Simulation summary

formula; symmetry; case; functional; valence band maximum below the vacuum level [eV]
monoclinic Ti3K4S14 (10-1) surface; C2/c, #15; terminated by S over K, from the bulk band edges; DFT-r2SCAN; 4.80
CdGa2SnAs4; I-42m; (101) surface, ending in half a plane of Cd over As, from the bulk band edges; r2SCAN+rVV10; 4.83